Computed values

Task: estimate the ωB97M-V//ωB97X-D3(BJ) result for gaseous Sb(NCO)3 (name: tris(isocyanato)antimony).
Answer: proportion of N 2p character in the vertically ionised molecular orbital 43 %, proportion of O 2p character in the vertically ionised molecular orbital 20 %, proportion of Sb 5p character in the vertically ionised molecular orbital 17 %, proportion of Sb 5s character in the vertically ionised molecular orbital 14 % and rms radius of the orbital vacated by ionization without geometry relaxation 2.4 Å